| Compound | Method | Remark | Reaction energy (each species adsorbed separately) [eV] |
|---|---|---|---|
| the reaction CH3CH(CH3)C(CH3)CH3* → CH3C(CH3)C(CH3)CH3* + H* on Ru(10-11) | r2SCAN+rVV10//rev-vdW-DF2 | not checked against measurements | -0.74 |
| reaction Mo((CH3)3CN)2Cl2* + B* → Mo((CH3)3CN)2Cl* + BCl* on Mo(110) | rev-vdW-DF2 | this method puts whole depositions too far uphill | 0.55 |